First-principles data

When PtGa (space group P213) (on the lattice of PtAl) is calculated with r²SCAN, the mean distance to the nearest neighbour is 2.585 Å and the mean distance from the Ga site to its 7 nearest neighbours is 2.611 Å.
We ran GGA-PBEsol on HfZrGe2O8 (space group P422) (on the lattice of HfZrTi2O8) and found that its mean distance to the nearest neighbour is 1.875 Å and its mean distance from the Ge site to its 4 nearest neighbours is 1.810 Å.
We ran DFT-LDA on an atomically thin sheet of PdTaNbSe6 (+1.2% in-plane biaxial strain) and found that its mean distance to the nearest neighbour is 2.507 Å, its height between the outermost atoms is 3.865 Å, its shortest distance from Pd to its first shell of neighbours is 2.432 Å and its longest distance from Pd to its first shell of neighbours is 2.441 Å.
When HfPtPd2Ge2 (space group P2/m) (+3.6% shear deformation between [100] and [010]) is calculated with GGA-PBE, the mean distance to the nearest neighbour is 2.638 Å, the shortest distance from Pd to its first shell of neighbours is 2.518 Å and the longest distance from Pd to its first shell of neighbours is 3.231 Å.
We ran GGA-PBE on KNaPt4Se3S3 (space group Cm) (under biaxial strain of +1.6% in the (001) plane, other dimensions fixed) and found that its mean distance to the nearest neighbour is 2.526 Å, its shortest distance from Na to its first shell of neighbours is 3.046 Å and its longest distance from Na to its first shell of neighbours is 3.125 Å.
When K4CuCrS4 (space group I222) (under biaxial strain of +2% in the (001) plane, other dimensions fixed) is calculated with GGA-PBEsol, the mean distance to the nearest neighbour is 2.663 Å, the shortest distance from S to its first shell of neighbours is 2.292 Å and the longest distance from S to its first shell of neighbours is 2.355 Å.
When rock-salt aluminum nitride (under biaxial strain of -4.5% in the (110) plane, other dimensions fixed) is calculated with r²SCAN, the mean distance to the nearest neighbour is 1.931 Å, the shortest distance from N to its first shell of neighbours is 1.931 Å and the longest distance from N to its first shell of neighbours is 1.978 Å.
When MnHg2S3 (space group I-4m2) (under biaxial strain of +1.5% in the (100) plane, other dimensions fixed) is calculated with GGA-PBEsol, the mean distance to the nearest neighbour is 2.467 Å, the shortest distance from Mn to its first shell of neighbours is 2.376 Å and the longest distance from Mn to its first shell of neighbours is 2.380 Å.